DFT results

Compound; System; Functional; Remark; Log10 of the net rate per site in s⁻¹, ignoring competing reactions (150 °C); Log10 of the net rate per site in s⁻¹, ignoring competing reactions (250 °C); Log10 of the net rate per site in s⁻¹, ignoring competing reactions (350 °C); Log10 of the net rate per site in s⁻¹, ignoring competing reactions (450 °C)
amorphous WO3 with 4.1 OH per nm² (a model of tungsten's native oxide), carrying the product of Mo(PhEt)2 → Mo(PhEt)* + PhEt; reaction Mo(PhEt)* + H2 → MoH(PhEt)* + H* (with that H on an atom that held the fragment), 1.46 nm² supercell, gas pressure 10 Pa; transition-state theory on r2SCAN+rVV10; "not checked against measurements; a higher saddle may lie on the way; a lower path may exist; a spin crossing wasn't calculated; one patch of a glass that a learned potential made; the path runs on past a lower product; the precursor's own reaction is doubtful; the product can fall back, so it assumes a further step that takes 1 s; with estimated vibrations"; -13.6; -12.9; -12.4; -12.0